DFT results

Formula, System, Theory, Potential energy gained by the system at time 2.14 fs [eV], Potential energy gained by the system at time 4.97 fs [eV], Potential energy gained by the system at time 9.24 fs [eV], Potential energy gained by the system at time 15.36 fs [eV]
"initially bare Si(100), with buckled dimers (p(2×2)), then modified (added HF: 1.7 per nm²)", "recoil ejection of H from the surface, kick along the outward normal to the H atom, which has 1 H-Si bond to the surface and lies 0.07 Å below the highest atom, 1.18 nm² cell at 0 K, one trajectory after a recoil of 3.681 eV", r2SCAN molecular dynamics, 1.11, 2.49, 3.11, 3.36